Calculated properties

A random distribution of Mo on the Ti sublattice of titanium disilicide (space group #70) (11.9 per 100 lattice sites, or 36% of the Ti sites) was studied in r²SCAN on PBEsol geometries, where its density of states at the Fermi level equals 0.33 states/(eV atom).
Randomly placed Nb atoms on Ta sites in Ta (space group Im-3m) (6.0 per 100 lattice sites) was studied in r²SCAN on PBEsol geometries, where its density of states at the Fermi level equals 1.2 states/(eV atom).
Within r²SCAN on PBEsol geometries, amorphous Ti45Si30O25 (melt-quenched) (remark: a learned potential made the glass) is found to have a density of states at the Fermi level of 0.53 states/(eV atom).
A freestanding NW (wire axis ∥ [010], D = 1.35 nm) of platinum silicide (space group #62) (34 atoms per repeat, as Pt17Si17) was studied in RPBE on rescaled r²SCAN geometries, where its density of states at the Fermi level equals 0.489 states/(eV atom).
Within LDA on PBEsol geometries, randomly placed P atoms on Al sites in CuAl2 (space group I4/mcm) (2.9 per 100 lattice sites, or 4% of the Al sites) is found to have a density of states at the Fermi level of 0.33 states/(eV atom).
Within DFT (PBEsol), a random distribution of S on the Ir sublattice of iridium (space group #225) (12.0 per 100 lattice sites) (remark: many defects may have changed form on relaxing; not fully relaxed) is found to have a density of states at the Fermi level of 0.88 states/(eV atom).
A random distribution of Ti on the Ru sublattice of ruthenium metal (space group #194) (12.0 per 100 lattice sites) was studied in r²SCAN on PBEsol geometries, where its density of states at the Fermi level equals 0.82 states/(eV atom).
Within DFT (PBEsol), a random distribution of W on the Cu sublattice of copper (space group #225) (2.9 per 100 lattice sites) is found to have a density of states at the Fermi level of 0.35 states/(eV atom).
Within DFT (r2SCAN), a freestanding 1.4-nm-thick (11-20)-oriented thin film of Al3Ni2 (space group #164) (7 atomic layers) is found to have a density of states at the Fermi level of 0.350 states/(eV atom).
A freestanding 0.44-nm-thick (10-10)-oriented thin film of Al3Pd2 (space group #164) (4 atomic layers, both faces Al-terminated) was studied in PBEsol + non-self-consistent spin-orbit coupling on rescaled r²SCAN geometries, where its density of states at the Fermi level equals 0.414 states/(eV atom).